Calculated properties

Within r2SCAN meta-GGA, La3OS2 (space group P-3m1) is found to have a width of the hyperbolic frequency range of 0.00 eV and an average imaginary part of the interband relative permittivity (800–2500 nm) of 19. SnSrO3 (space group C2/m) was studied in r2SCAN meta-GGA, where its r2SCAN Eg w/o SOC equals 2.95 eV. In experiments on SnSrO3 (perovskite, Pnma), the optical gap is 4.06 eV. PbMgRa (space group P4/nmm) was studied in HSE06 hybrid DFT, where its calculated band-gap energy (incl. SOC) equals 0.00 eV. Co2Yb3H12 (space group P-3m1) was studied in r2SCAN meta-GGA, where its ytterbium 5d occupation number per atom equals 1.7, its ytterbium 5d band centre (filled states only, Fermi level at zero) equals -5.32 eV, its ytterbium 4f occupation number per atom equals 13.6, its ytterbium 4f band centre (filled states only, Fermi level at zero) equals -0.25 eV, its cobalt 3d occupation number per atom equals 7.9 and its cobalt 3d band centre (filled states only, Fermi level at zero) equals -3.23 eV.